DFT results

Within vdW-DF-cx, MoRu5 (Cmmm) (at 3 GPa) is found to have a DOS near EF (about ±0.2 eV) of 1.098 states/eV per atom.
TiCo3Al5 intermetallic (Imm2) (lattice parameters set to TiPt3Al5 values) was studied in WC, where its DOS near EF (about ±0.2 eV) equals 0.850 states/eV per atom.
Within DFT (r2SCAN), MgCoIrSn intermetallic (F-43m) (lattice parameters set to MgRuIrSn values) is found to have a DOS near EF (about ±0.2 eV) of 0.463 states/eV per atom, a mean carrier speed at the Fermi energy of 5.833 10⁵ m/s, an electron spin polarization in an energy window around EF of -6.09 %, an isotropic shear modulus μ (Hill approximation) of 58.54 GPa, a Hill-averaged Young's modulus of 152.5 GPa and a second-order elastic constant C11 of 169.2 GPa.
La4Ag3Li intermetallic (Pmm2) was studied in DFT (PBEsol) (remark: doubtful: it relaxed to a cell whose proportions differ from the given one's by over 8%), where its DOS near EF (about ±0.2 eV) equals 1.085 states/eV per atom.
Within PBEsol+SOC, CeNi2In intermetallic (Fm-3m) is found to have a DOS near EF (about ±0.2 eV) of 1.426 states/eV per atom.
Within DFT (PBEsol), VPdAu intermetallic (Pmmm) (uniaxially strained by -1% along [001]) is found to have a DOS near EF (about ±0.2 eV) of 0.755 states/eV per atom, a ΔE vs. the undeformed cell of 1.122 meV atom⁻¹ and a tension-positive uniaxial stress of -2.405 GPa.
Within DFT (PBEsol), Ta2Ag intermetallic (Fmmm) is found to have a DOS near EF (about ±0.2 eV) of 0.671 states/eV per atom and a mean carrier speed at the Fermi energy of 4.559 10⁵ m/s.
Within DFT (r2SCAN), Al5N3As2 (Cm) is found to have a DOS near EF (about ±0.2 eV) of 0.031 states/eV per atom.
Mn2CoCd intermetallic (F-43m) was studied in PBEsol+SOC (remark: not the ground state), where its DOS near EF (about ±0.2 eV) equals 0.985 states/eV per atom, its largest on-site spin moment equals 3.252 Bohr magnetons and its largest magnitude of the atomic orbital moment μL equals 0.063 Bohr magnetons.
Within DFT-LDA, TaMo intermetallic (Fd-3m) is found to have a DOS near EF (about ±0.2 eV) of 0.655 states/eV per atom, an isotropic shear modulus μ (Hill approximation) of 79.44 GPa, a Hill-averaged Young's modulus of 216.1 GPa, a second-order elastic constant C11 of 407.6 GPa, a second-order elastic constant C12 of 183.2 GPa and a second-order elastic constant C44 of 62.88 GPa.
Hf5Bi4 (I4/m) (+1.6% biaxial strain in the (001) plane, other dimensions held) was studied in DFT (PBEsol), where its DOS near EF (about ±0.2 eV) equals 0.981 states/eV per atom, its ΔE vs. the undeformed cell equals 5.470 meV atom⁻¹ and its half-trace of the in-plane stress tensor (compression negative) equals 2.126 GPa.
Within DFT (PBEsol), BaLaPt4 intermetallic (F-43m) is found to have a DOS near EF (about ±0.2 eV) of 0.648 states/eV per atom, an isotropic shear modulus μ (Hill approximation) of 57.77 GPa, a Hill-averaged Young's modulus of 153.6 GPa, a second-order elastic constant C11 of 212.0 GPa, a second-order elastic constant C12 of 118.7 GPa and a second-order elastic constant C44 of 66.63 GPa.
Within vdW-DF2, palladium nickel germanide (PdNiGe2) (P2_1/m) (6 GPa) is found to have a DOS near EF (about ±0.2 eV) of 0.388 states/eV per atom.
yttrium ruthenium tin germanide (Y3RuSn3Ge2) (P-62m) (uniaxially strained by +0.75% along [1-100]) was studied in hybrid DFT (HSE06), where its DOS near EF (about ±0.2 eV) equals 0.403 states/eV per atom, its ΔE vs. the undeformed cell equals -0.637 meV atom⁻¹ and its tension-positive uniaxial stress equals -0.763 GPa.
Within DFT (PBEsol), Co3RhNi2 intermetallic (P3m1) is found to have a DOS near EF (about ±0.2 eV) of 1.273 states/eV per atom, an electron spin polarization in an energy window around EF of -46.15 % and a largest on-site spin moment of 1.747 Bohr magnetons.
Within r2SCAN+rVV10, molybdenum chromium titanium nitride (Mo2CrTiN4) (P-3m1) is found to have a DOS near EF (about ±0.2 eV) of 0.426 states/eV per atom.